Computed values

AlFeNbMg in #216 (on the lattice of MgNbRuAl) was studied in PBE0, where its calculated band gap Eg equals 1.65 eV.
GaAlZn4O7 in #194 (+3% biaxial strain in the (0001) plane) was studied in LC-ωPBE, where its calculated band gap Eg equals 8.63 eV.
Within HISS, Ga2Hf3 in #127 (+2% biaxial strain in the (001) plane) is found to have a calculated band gap Eg of 0.00 eV.
In3GaN4 in P3m1 was studied in r2SCAN, where its calculated band gap Eg equals 0.28 eV.
Within HSE06+D3, O (oxygen) in #136 (at 6 GPa) is found to have a calculated band gap Eg of 2.71 eV.
Within HSE06, Al4NP2As in #156 is found to have a calculated band gap Eg of 0.59 eV.
Within r2SCAN0, AlAgMgSe3 in #8 is found to have a calculated band gap Eg of 2.81 eV.
Ag5Si3 in #12 was studied in PBEsol, where its calculated band gap Eg equals 0.00 eV.
OsTlBr6 in R-3m (+0.75% uniaxial strain along [11-20]) was studied in r2SCAN, where its calculated band gap Eg equals 0.79 eV.
C4H9NO2Se in P-1 (-1% uniaxial strain along [010]) was studied in r2SCAN+D3(BJ)+SOC, where its calculated band gap Eg equals 4.25 eV.
Within HSE06+D3, SnClI3 in #186 is found to have a calculated band gap Eg of 2.69 eV.
Within HSE06, Ag3Au8 in #12 (+1.5% biaxial strain in the (001) plane) is found to have a calculated band gap Eg of 0.00 eV.
Within r2SCAN, Ta2VScO8 in #3 (-3% biaxial strain in the (001) plane) is found to have a calculated band gap Eg of 0.62 eV.
Within HSE06, Bi4SSe5 in #12 is found to have a calculated band gap Eg of 0.59 eV.
Within HSE06, ZrNH in #129 is found to have a calculated band gap Eg of 0.88 eV.
LiGeNO in #59 (on the lattice of LiSnNO) was studied in HSE06, where its calculated band gap Eg equals 1.86 eV.